Compound  System  Functional  Remark  Result
bare silicon (001) surface with a 2×1 reconstruction  band of the antisymmetric Si-Cl stretch of Cl bonded to Si (one mode per cell) at the reacting site after the step SiH2Cl2(g) → SiHCl2* + H* (at neighbouring atoms of two dimers in one row (bare Ge and bare Ge)), 2.4 nm² cell  rev-vdW-DF2  the product may have lower forms  ω_harm 539 1/cm
β-Si3N4(0001) with 6.0 NH2 and 6.0 NH per nm²  band of the rock of NH2 bonded to Si (2 modes per cell) at the reacting site before the step N-H* + SiMe3Cl → N-SiMe2Cl* + CH4, 1.5 nm² cell  rev-vdW-DF2  such values missed their lab check in r2SCAN+rVV10; less sure, as it couples to atoms that were held  harmonic freq. (intensity-weighted avg.) 860 1/cm